Calculated properties

LiRh2Mg [Fm-3m]; optB86b-vdW; heat of formation -0.15 eV atom⁻¹
RbYIn2Cl6 [R3]; DFT (PBEsol); heat of formation -1.67 eV atom⁻¹